Simulation summary

In the lab, unstrained Si3N4 (β, P63/m) shows a refractive index of 2.05 (at 589 nm, in the basal plane).
Q: What does HSE06+BSE give for beta-Si3N4 in P63/m (-0.75% uniaxial strain along [11-20])?
A: The refractive index at 589 nm with excitons is 2.143.

When unstrained Ba2GeO4 (orthorhombic, Pnma) is measured, the refractive index is 1.83 (at 589 nm, least principal value).
Q: What does HSE06+BSE give for Ba2GeO4 in Ama2 (on the lattice of Sr2GeO4)?
A: The refractive index at 589 nm with excitons is 1.980.

Task: estimate the G0W0+BSE result for Hf₂CdCaO₆ in Imm2.
Answer: refractive index at 589 nm with excitons 2.249

Q: What does HSE06+BSE give for Zn2ScAl3O8 in R-3m (on the lattice of Zn2ScGa3O8)?
A: The refractive index at 589 nm with excitons is 1.915.

Q: What does HSE06+BSE give for SrPdH6 in R-3m?
A: The refractive index at 589 nm with excitons is 2.666.

Task: estimate the G0W0+BSE result for yttrium oxybromide (YOBr) in P4/nmm.
Answer: refractive index at 589 nm with excitons 2.085

Experimentally, unstrained PbTiO3 (tetragonal, P4mm) has a refractive index of 2.75 (at 589 nm).
Task: estimate the HSE06+BSE result for tetragonal lead titanate in P4mm (-0.75% axial strain in the [110] direction).
Answer: refractive index at 589 nm with excitons 2.630

Q: What does HSE06+BSE give for Lu2BiSbO6 in R3 (-0.5% biaxial strain in the (0001) plane)?
A: The refractive index at 589 nm with excitons is 2.419.

Q: What does HSE06+BSE give for Mg2ZnO3 in Immm (at 2 GPa)?
A: The refractive index at 589 nm with excitons is 1.954.

Q: What does HSE06+BSE give for NbBiBa₂O₆ in R3̄ ((0001) biaxial strain, ε = +1%)?
A: The refractive index at 589 nm with excitons is 2.574.

Task: estimate the G0W0+BSE result for BTe in P3̄m1.
Answer: refractive index at 589 nm with excitons 3.207

Task: estimate the HSE06+BSE result for cadmium sulfate (CdSO₄) in Cmcm.
Answer: refractive index at 589 nm with excitons 1.823

Task: estimate the HSE06+BSE result for wurtzite BeS in P63mc (+1.5% biaxial strain in the (11-20) plane).
Answer: refractive index at 589 nm with excitons 2.485

Task: estimate the HSE06+BSE result for KAgCdS2 in P2/c.
Answer: refractive index at 589 nm with excitons 2.485

Q: What does HSE06+BSE give for K₃ClBr₂ in P3̄m1 (P = 0.5 GPa)?
A: The refractive index at 589 nm with excitons is 1.779.

Q: What does G0W0+BSE give for NaHS in P21/m?
A: The refractive index at 589 nm with excitons is 1.902.

Experimentally, unstrained MgAl2O4 (spinel, Fd-3m) has a refractive index of 1.72 (visible light).
Q: What does HSE06+BSE give for MgAl2O4 spinel in Fd-3m (-3% biaxial strain in the (110) plane)?
A: The refractive index at 589 nm with excitons is 1.765.

Q: What does HSE06+BSE give for Hf₂N₂O in I4/mmm?
A: The refractive index at 589 nm with excitons is 2.466.

Task: estimate the G0W0+BSE result for ScGa2AlO6 in R-3.
Answer: refractive index at 589 nm with excitons 1.945

As measured, unstrained ZnO (zincite, P63mc) has a refractive index of 2.013 (at 589 nm).
Task: estimate the HSE06+BSE result for rock-salt ZnO in Fm-3m (+1% uniaxial strain along [001], other dimensions held).
Answer: refractive index at 589 nm with excitons 2.253

Task: estimate the HSE06+BSE result for SrCaO2 in P4/mmm (at 8 GPa).
Answer: refractive index at 589 nm with excitons 2.043

Q: What does HSE06+BSE give for CuAu-ordered AlGaN₂ in P4̄m2 (P = 2.5 GPa)?
A: The refractive index at 589 nm with excitons is 2.385.

Q: What does HSE06+BSE give for Mg₂RbCsCl₆ in Fm3̄m?
A: The refractive index at 589 nm with excitons is 1.848.

In experiments on unstrained Al2O3 (phase not stated), the refractive index is 1.77 (artificial alumina, 99.98% pure).
Q: What does HSE06+BSE give for alumina (Al₂O₃) in R3m ((101̄0) plane strained biaxially by +2.4%, remaining dimensions unchanged)?
A: The refractive index at 589 nm with excitons is 1.857.